Simulation summary

* WCoFe6 (Fmmm): HISS calculated energy band gap 0.0 eV
* AuTaBr6 (R-3, rhombohedral), at 4 GPa: GLLB-SC calculated energy band gap 1.5 eV
* SNF (P-42_1c, tetragonal), at 1 GPa: r2SCANh calculated energy band gap 4.5 eV
* Zr6GeSb (Pm-3, cubic): HSE06 calculated energy band gap 0.0 eV
* Dy2CuGa (P4/mmm, tetragonal), -2.25% uniaxial strain along [001]: PBEsol (remark: not the ground state) calculated energy band gap 0.0 eV
* tetragonal TaRu, +0.5% biaxial strain in the (100) plane: r²SCAN calculated energy band gap 0.0 eV
* V2Co3Ni (C2, monoclinic): SOGGA11 calculated energy band gap 0.0 eV
* Sc5Co4In (P4/mmm, tetragonal): HSE06 calculated energy band gap 0.0 eV